optB86b-vdW run on vertically stacked bilayer of PtSSe over PtSe2 (PtSSe ordered Se-Pt-S from below) in AbC CbA stacking, stacking listed bottom to top, anions in uppercase, layers strained to a common in-plane lattice constant (remark: not checked against measurements) finished: electrostatic potential difference (vacuum above minus vacuum below) = -708.3 mV
rev-vdW-DF2 run on a bilayer of ZrSSe (Se-Zr-S from the bottom) on ZrS2 in AbC AbC stacking, sites lettered from the bottom, anions in capitals, strained to a common lattice (remark: not checked against measurements) finished: electrostatic potential difference (vacuum above minus vacuum below) = 16.8 mV, rigid-layer shear mode frequency = 20.9 cm⁻¹, out-of-plane rigid-layer mode frequency = 39.4 cm⁻¹
HSE06-D3(BJ) on r2SCAN+rVV10 geometries run on 6-layer WS2 slab with layer registry AbA BcB CaC AbA BcB AbA, anions in capitals, stacking sequence read from the bottom up, capital letters denote anions (remark: not checked against measurements) finished: electrostatic potential difference (vacuum above minus vacuum below) = -148.8 mV, vertical electric polarisation P_2D (upwards taken as positive) = -1.318 pC/m
HSE06-D3(BJ) on r2SCAN+rVV10 geometries run on monolayer ZrSSe on monolayer SnS2, Se-Zr-S from the bottom, in AbC AbC stacking, stacking listed bottom to top, anions in uppercase, layers strained to a common in-plane lattice constant (remark: not checked against measurements) finished: electrostatic potential difference (vacuum above minus vacuum below) = 45.7 mV
HSE06-D3(BJ) on r2SCAN+rVV10 geometries run on bilayer of WSiGeN4 (N-Si-N-W-N-Ge-N from the bottom) midway between AbBcBbA BaAcAaB and AbBcBbA CbBaBbC stacking, stacking sequence read from the bottom up, capital letters denote anions (remark: not checked against measurements) finished: electrostatic potential difference (vacuum above minus vacuum below) = -1020.7 mV
optB86b-vdW run on bilayer of GaSe-type Ga2SSe (Se-Ga-Ga-S from the bottom) on ZrS2 in AbC CbbC stacking, stacking listed bottom to top, anions in uppercase, layers strained to a common in-plane lattice constant (remark: not checked against measurements) finished: electrostatic potential difference (vacuum above minus vacuum below) = -50.0 mV
rev-vdW-DF2 run on bilayer of H-MoSTe (S-Mo-Te from the bottom) in AbA AcA stacking, stacking sequence read from the bottom up, capital letters denote anions (remark: not checked against measurements; rough, as the gap is nearly or fully closed) finished: electrostatic potential difference (vacuum above minus vacuum below) = 2562.7 mV
rev-vdW-DF2 run on bilayer of HfSSe (S-Hf-Se from the bottom) midway between AbC AcB and AbC BaC stacking, stacking sequence read from the bottom up, capital letters denote anions (remark: not checked against measurements) finished: electrostatic potential difference (vacuum above minus vacuum below) = -33.1 mV
HSE06-D3(BJ) on r2SCAN+rVV10 geometries run on bilayer of SnSSe (S-Sn-Se from the bottom) on SnSSe (Se-Sn-S from the bottom) in AcB CaB stacking, stacking sequence read from the bottom up, capital letters denote anions (remark: not checked against measurements) finished: electrostatic potential difference (vacuum above minus vacuum below) = -13.2 mV
optB86b-vdW run on bilayer of boron phosphide on WSSe (Se-W-S from the bottom) in AbA Cb stacking, stacking listed bottom to top, anions in uppercase, layers strained to a common in-plane lattice constant (remark: not checked against measurements) finished: electrostatic potential difference (vacuum above minus vacuum below) = -497.1 mV, rigid-layer shear mode frequency = 29.0 cm⁻¹, out-of-plane rigid-layer mode frequency = 56.4 cm⁻¹
HSE06-D3(BJ) on r2SCAN+rVV10 geometries run on antiparallel bilayer of CdI2-type ZnCl2 on PtS2 in AbC CbA stacking, stacking listed bottom to top, anions in uppercase, layers strained to a common in-plane lattice constant (remark: not checked against measurements) finished: electrostatic potential difference (vacuum above minus vacuum below) = 50.5 mV
rev-vdW-DF2 run on bilayer of GaSe-type GaInSe2 (Se-In-Ga-Se from the bottom) on ZrSe2 midway between AbC AccA and AbC BaaB stacking, stacking listed bottom to top, anions in uppercase, layers strained to a common in-plane lattice constant (remark: not checked against measurements) finished: electrostatic potential difference (vacuum above minus vacuum below) = 279.8 mV